| Compound | Symmetry | System | Functional | Remark | Result |
|---|---|---|---|---|---|
| (112̄0)-oriented SrAl₂Si₂ surface | No. 164 | 8.4 Å film | DFT (PBE) | doubtful: it includes the strain energy of another functional's geometry | E_surf 0.84 J/m2 |
| ZrNbO4 | P-4m2 | In substituting for Zr, 1 in 4 | DFT-LDA | doubtful | near-Fermi-level density of states (DOS, window half-width ≈ 0.4 eV) 0.413 states/eV per atom |
| WIr₃O₈ | No. 65 | substitutional P on the O site (site 1 of 3), 1 in 16 | vdW-DF-cx | - | near-Fermi-level density of states (DOS, window half-width ≈ 0.4 eV) 0.397 states/eV per atom |
| (112̄0)-oriented Rb₂PtC₂ surface | No. 164 | 8.2 Å film | DFT (PBE) | - | E_surf 0.34 J/m2 |
| matlockite-type BaFCl | - | - | PBE0@PBE | - | theoretical band gap 7.66 eV |
| ordered Ag₂Se₀.₅Te₀.₅ | No. 7 | - | DFT-LDA | doubtful: it includes the strain energy of another functional's geometry | ΔHf 0.04 eV atom⁻¹ |
| Co₄Pd₃ | - | (100) thin film, about 10 Å thick ({211} on the underlying cubic axes), with Ir for the outermost Pd | DFT (PBEsol) | - | total magnetic moment per atom 1.20 μB/atom |
| YHoN₂ | No. 123 | - | DFT (PBE) | - | near-Fermi-level density of states (DOS, window half-width ≈ 0.4 eV) 2.183 states/eV per atom; spin polarization near the Fermi level -98.28 %; maximum spin magnetic moment on a single atom 3.864 μB |
| InAu₂BiSb₂ | No. 160 | - | DFT (PBE) | - | theoretical band gap 0.00 eV |
| SnAl2 | P6222 | - | DFT (PBEsol) | - | a-axis length 5.147 Å; unit-cell parameter c 7.906 Å; calculated density 4.742 g/cc; mean nearest-neighbor separation 2.941 Å; smallest interatomic separation 2.931 Å |
| KFe₂As₂ | No. 139 | neutral As on the Fe site, 25-atom cell | DFT-LDA | - | near-Fermi-level density of states (DOS, window half-width ≈ 0.4 eV) 0.728 states/eV per atom; spin polarization near the Fermi level -12.42 %; net magnetic moment of the simulation cell (spin only) 1.416 μB; maximum spin magnetic moment on a single atom 1.020 μB |
| (112̄0)-oriented FeNiAs₄ surface | No. 166 | 6.1 Å film | rSCAN | doubtful | near-Fermi-level density of states (DOS, window half-width ≈ 0.2 eV) 0.526 states/eV per atom |